[HSE06] monoclinic Al1 Li1 N4 Si1 Sn1 (P2_1/c, No. 14): theoretical bandgap = 3.73 eV
[r²SCAN] cubic Re1 Ta1 (Pm-3m, No. 221): theoretical bandgap = 0.00 eV
[HSE06] Sc2WO6 (Pbcn): theoretical bandgap = 4.40 eV
[HSE06] tetragonal Ho3 N4 O1 P1 (I4/mcm, No. 140) (remark: 4f levels left out): theoretical bandgap = 2.75 eV
[HSE06+D3] tetragonal As1 Ba2 F1 (I-42d, No. 122): theoretical bandgap = 1.34 eV
[PBEsol] TiSeS (Pnma): theoretical bandgap = 0.00 eV
[HSE06] CsRbSiTe3 (C2/m): theoretical bandgap = 1.72 eV
[HSE06] NaMo3Se3 (P63/m): theoretical bandgap = 0.40 eV